MnCrF5 (manganese chromium fluoride) (C2/c), Cd replacing Cr, x_Cd = 25% / LC-ωPBE / net spin moment of the cell: 28 μB / largest spin moment on one atom: 4.425 μB
NNbO3Zr (P21), In replacing Zr, 1 out of 4 / r²SCAN / net spin moment of the cell: 1 μB / largest spin moment on one atom: 0.652 μB